Calculated properties

r2SCAN meta-GGA predicts that orthorhombic MnCoSi (Pnma) has a ΔH<sub>f</sub> of -0.46 eV atom⁻¹. r2SCAN meta-GGA predicts that Sr2Zn2In (C2/c) has a shear elastic modulus of 22.9 GPa, a Young modulus of 56.8 GPa, a Poisson's ratio (μ) of 0.24, a mass density of 5.07 g cm⁻³, a hydrostatic bulk modulus of 36.3 GPa and a universal anisotropy index (5G_V/G<sub>R</sub> + K<sub>V</sub>/K<sub>R</sub> − 6) of 0.12. r2SCAN meta-GGA predicts that Zn6Ga2Al (C2/m) has an average partial charge on zinc by Bader partitioning of -0.09 e, an average partial charge on gallium by Bader partitioning of -0.21 e and an average partial charge on aluminum by Bader partitioning of 0.97 e. HSE06 hybrid DFT gives Mn(PO4)F (P21/c) a largest sphere-integrated Mn moment magnitude of 2.56 Bohr magnetons.